Computed values

## amorphous Fe74B14Nb12
r2SCAN meta-GGA results
remark: a learned potential made the glass
mass density: 7.642 g/cc
mean coordination number: 12.4
mean bond length ⟨d⟩: 2.561 angstrom
energy of formation ΔEf: 0.0627 eV atom⁻¹